Calculated properties

A neutral vacant zinc site (4-fold site) in tetragonal Zr2Zn3 [P4/mbm] (30-atom cell, Zr-rich) was studied in LDA (remark: doubtful: it includes the strain energy of another functional's geometry), where its ΔEf equals 2.3 eV.
A neutral copper-on-palladium antisite defect in tetragonal Pd2CuIn [P4/mmm] (32-atom cell, from the pure elements) was studied in PET-OMAD-S (machine-learned potential), where its ΔEf equals 0.9 eV.
A neutral interstitial copper atom in monoclinic Sr6N2OF3 [C2/m] (36-atom cell, from the pure elements) was studied in HSE06 (remark: doubtful: it includes the strain energy of another functional's geometry), where its ΔEf equals 1.9 eV.
A neutral vacant iron site (site 3 of 6) in orthorhombic MnFe14Ga [Cmmm] (32-atom cell, from the pure elements) was studied in MACE-MPA-0 (machine-learned potential), where its ΔEf equals 1.4 eV.